First-principles data

SnMnTl2Te4 (I-42m, #121), -2% biaxial strain in the (001) plane
functional: GW (G0W0 from r2SCAN)
theoretical bandgap: 0.90 eV

BiPd2Cu6Sb (P-6m2, #187), on the lattice of Cu6In2BiSb
functional: BLYP
theoretical bandgap: 0.00 eV

NbCrP (P-62m)
functional: DFT-PBEsol
theoretical bandgap: 0.00 eV

ordered In0.5Ga0.5As (P3m1, #156), +2.4% biaxial strain in the (10-10) plane, other dimensions held
functional: DFT-PBEsol
theoretical bandgap: 0.00 eV
measured: unstrained In0.5Ga0.5As (alloy, F-43m): band gap 0.75 eV

InScLa2O6 (P21/c, #14), at 6 GPa
functional: evGW0@r2SCAN
theoretical bandgap: 6.25 eV

Mo13Nb3 (Amm2, #38)
functional: SCAN+rVV10
theoretical bandgap: 0.00 eV

CoCr2 (Fd-3m, #227)
functional: PBEsol+SOC
theoretical bandgap: 0.00 eV

Ge3Si4C3 (R3m, #160), +4.5% uniaxial strain along [11-20], other dimensions held
functional: GFN1-xTB (tight binding)
theoretical bandgap: 0.00 eV

C3Si (Pmma), +1.5% biaxial strain in the (001) plane
functional: DFT (LDA)
theoretical bandgap: 0.59 eV

InGa2 (I4/mmm), +3% uniaxial strain along [100]
functional: DFT-HSE06
theoretical bandgap: 0.00 eV

Pb2I3Br (P-3m1)
functional: DFT (LDA)
theoretical bandgap: 1.07 eV

Zr6Ge2N (P-31m, #162), -1% biaxial strain in the (11-20) plane
functional: DFT-r2SCAN
theoretical bandgap: 0.00 eV

ZnGeSe3 (R-3, #148)
functional: MS-B86bl
theoretical bandgap: 0.24 eV

Mg2Sc6O (Fm-3m), -1.2% biaxial strain in the (001) plane
functional: DFT-r2SCAN
theoretical bandgap: 0.00 eV

Cu3Ni4Co (P2/m, #10)
functional: HISS
theoretical bandgap: 0.00 eV

Si2C3 (Imma, #74), +0.8% biaxial strain in the (010) plane
functional: HSE06+D3(BJ)
theoretical bandgap: 0.00 eV